First-principles data

formula, symmetry, method, result, measured
ZrMgLu₂S₆, C2/m, r2SCAN, density ρ 4.82 g/cm3; E_compound − E_competing phases 38 meV atom⁻¹; E_coh 5.39 eV per atom, -
Mo₂HgCaO₈, P2₁/c, r2SCAN+rVV10, density ρ 5.98 g/cm3; E_compound − E_competing phases 36 meV atom⁻¹; E_coh 5.29 eV per atom, -
Au₂TiHf₂B₄, Immm, r2SCAN, density ρ 12.73 g/cm3; E_compound − E_competing phases 97 meV atom⁻¹; E_coh 6.28 eV per atom; density of states at the Fermi energy 0.13 per eV per atom, -
Hg₂CaO₂, C2/m, r2SCAN, density ρ 8.35 g/cm3; E_compound − E_competing phases 29 meV atom⁻¹; E_coh 3.25 eV per atom, -
ordered Ta₄Se₀.₅S₀.₅, P2₁/m, r2SCAN, density ρ 14.26 g/cm3; E_compound − E_competing phases 98 meV atom⁻¹; E_coh 7.20 eV per atom; density of states at the Fermi energy 0.63 per eV per atom, -
TaCo₂SbO₆, P2₁, r2SCAN+U+rVV10, density ρ 7.53 g/cm3; E_compound − E_competing phases 127 meV atom⁻¹, -
Ir₂LiTe₄, P-3m1, r2SCAN+rVV10, density ρ 9.52 g/cm3; E_coh 4.31 eV per atom; density of states at the Fermi energy 0.201 per eV per atom, -
Hg₄Hf₆C₅, P-3m1, r2SCAN, density ρ 12.96 g/cm3; E_compound − E_competing phases 13 meV atom⁻¹; E_coh 5.98 eV per atom; density of states at the Fermi energy 0.15 per eV per atom, -
CrSiF₆, P-1, r2SCAN+U+rVV10, density ρ 3.58 g/cm3; E_compound − E_competing phases -30 meV atom⁻¹, -
GaTlO₂, P2₁/m, r2SCAN, density ρ 7.92 g/cm3; E_coh 4.17 eV per atom, -
yttrium oxytelluride (Y₂O₂Te), P-3m1, r2SCAN, density ρ 5.89 g/cm3; E_compound − E_competing phases 88 meV atom⁻¹; E_coh 6.41 eV per atom, -
FeMn₄V₅, R-3m, r2SCAN, density ρ 6.62 g/cm3; E_compound − E_competing phases 3 meV atom⁻¹; E_coh 4.29 eV per atom; density of states at the Fermi energy 0.61 per eV per atom, -
rhombohedral diantimony tritelluride, R-3m, r2SCAN+rVV10, density ρ 6.33 g/cm3; E_coh 2.75 eV per atom, "density = 6.5 g/cm³ (rhombohedral), cohesive energy = 2.53 eV per atom (heats of formation)"
Rh₂GeAs, Pmn2₁, r2SCAN, density ρ 9.57 g/cm3; E_compound − E_competing phases -20 meV atom⁻¹; E_coh 4.99 eV per atom; density of states at the Fermi energy 0.16 per eV per atom, -
KTl2In3Te2Se4, I4/mcm, r2SCAN+rVV10, density ρ 6.35 g/cm3; E_compound − E_competing phases 8 meV atom⁻¹; E_coh 3.18 eV per atom, -
epsilon-indium(II) selenide, -, rev-vdW-DF2, density ρ 5.39 g/cm3; E_compound − E_competing phases -19 meV atom⁻¹, "InSe (phase not stated): density = 5560 kg/m³, or 5.56 g/cm³"
chalcopyrite copper aluminium disulphide, I-42d, r2SCAN, density ρ 3.50 g/cm3; E_coh 4.32 eV per atom, density = 3.47 g/cm³ (chalcopyrite)
Mo₃Ti₃Te₂Se₅S₅, Cm, r2SCAN, density ρ 5.12 g/cm3; E_compound − E_competing phases 26 meV atom⁻¹; E_coh 4.51 eV per atom; density of states at the Fermi energy 0.19 per eV per atom, -
Pb8Zr7TcO24, R3, r2SCAN, density ρ 8.10 g/cm3; E_compound − E_competing phases 33 meV atom⁻¹; E_coh 5.96 eV per atom, -
Zr₂S, Pnma, r2SCAN+rVV10, density ρ 6.44 g/cm3; E_compound − E_competing phases 33 meV atom⁻¹; E_coh 6.27 eV per atom; density of states at the Fermi energy 0.58 per eV per atom, -
dicalcium diarsenate (Ca₂As₂O₇), P2₁, r2SCAN, density ρ 3.62 g/cm3; E_compound − E_competing phases 12 meV atom⁻¹; E_coh 4.97 eV per atom, -
IrNi₃O₆, R3, r2SCAN, density ρ 7.94 g/cm3; E_compound − E_competing phases 36 meV atom⁻¹; E_coh 4.85 eV per atom; density of states at the Fermi energy 0.21 per eV per atom, -
Hf₂CsTe₃Se, R-3m, r2SCAN+rVV10, density ρ 6.16 g/cm3; E_compound − E_competing phases 29 meV atom⁻¹; E_coh 4.67 eV per atom; density of states at the Fermi energy 0.32 per eV per atom, -
KB₄N₄, P-6m2, r2SCAN+rVV10, density ρ 1.43 g/cm3; E_compound − E_competing phases 54 meV atom⁻¹; E_coh 6.23 eV per atom; density of states at the Fermi energy 0.10 per eV per atom, -
KNaSr2Ti2Ta2N8, Pm, r2SCAN, density ρ 5.48 g/cm3; E_coh 5.62 eV per atom, -
Hf₁₂Cs₂N₁₅, C2/m, r2SCAN, density ρ 10.55 g/cm3; E_compound − E_competing phases 30 meV atom⁻¹; E_coh 6.88 eV per atom; density of states at the Fermi energy 0.12 per eV per atom, -
Cd6Si2As5I5, C2, r2SCAN+rVV10, density ρ 5.33 g/cm3; E_compound − E_competing phases 19 meV atom⁻¹; E_coh 2.62 eV per atom, -
Al₂BeSiN₄, I-4, r2SCAN, density ρ 3.26 g/cm3; E_compound − E_competing phases 39 meV atom⁻¹; E_coh 5.83 eV per atom, -
CsLa5Ni12Ge12, P4/mmm, r2SCAN, density ρ 7.24 g/cm3; E_compound − E_competing phases 70 meV atom⁻¹; E_coh 4.66 eV per atom; density of states at the Fermi energy 0.68 per eV per atom, -
CdSb₃₂O₄₇, P1, r2SCANh, density ρ 5.57 g/cm3, -
AuReTa₂, P4/nmm, r2SCAN, density ρ 18.41 g/cm3; E_compound − E_competing phases 70 meV atom⁻¹; E_coh 6.98 eV per atom; density of states at the Fermi energy 0.43 per eV per atom, -
Ra₃As₂O₈, P-3, r2SCAN, density ρ 5.42 g/cm3; E_compound − E_competing phases 146 meV atom⁻¹; E_coh 4.84 eV per atom, -